Simulation summary

## AlMo6Si (space group Pm-3)
rev-vdW-DF2 results
formation energy: -0.27 eV/atom